Computed values

PS3Zn [R-3, #148], sheet, 4-layer-thick film; rVV10; IP 6.24 eV
As4CaMg5 [P-3m1, #164], (11-20) surface, 6.4 Å thin film; HSE; IP 4.90 eV
AgCdInSe3 [Cm], (010) surface, 6.4 Å film; r²SCAN; IP 5.69 eV
KAt [Fm-3m], (001) surface, 14.4 Å film; r²SCAN; IP 5.69 eV
CdMgO6Zn4, (100) film, approximately 13 Å in thickness, {001}-oriented with respect to the parent tetragonal axes; GGA-PBEsol; IP 5.50 eV
Sn2Te5 [C2/m, #12], (100) surface, 17.5 Å thin film; GGA-PBEsol; IP 4.37 eV
GaAlB2P4 [Cm], (010) surface, 8.7 Å film; optB88-vdW; IP 5.69 eV
Ag3RbTe2 [C2/m, #12], (110) surface, 4.3 Å thin film; TM; IP 4.36 eV
B-ditantalum pentoxide [C2/c, #15], (001) surface, 8.0 Å thin film; HSE; IP 9.49 eV
niobium oxydibromide, Sb substituting for Nb in a sheet, 1/8 substitution; r2SCAN+SOC; IP 5.66 eV
BaCaSi [Pnma, #62], (100) surface, 12.7 Å thin film; GGA-PBEsol; IP 2.79 eV
As2O2Sr2Zn3 [I4/mmm, #139], (100) surface, 6.1 Å thin film; GGA-PBEsol; IP 3.87 eV